First-principles data

Calculations on the (100) surface of CuSn2 [Pnma] (5.3 Å film) with r²SCAN yield a nearest-neighbor distance averaged over all atoms of 2.655 angstrom, a geometric slab thickness excluding atomic radii of 3.118 angstrom and a minimum nearest-neighbour distance of 2.567 angstrom.

Calculations on a (311) slab of L12 NbRh3 (d_slab = 4.6 Å) with PET-OMat-S (machine-learned potential) yield a surface energy per unit area of 2.5 J/m2.

With r2SCAN+rVV10, we obtain for a (001) slab of γ-lithium iron(III) oxide (d_slab = 6.1 Å) a vacuum work function of 4.5 eV.

With GGA-PBEsol, we obtain for Ru substituting for Sn in Cu2SnTe3 [Cm] (1 in 5) a N(E) within ~0.4 eV of EF of 0.289 states/eV per atom.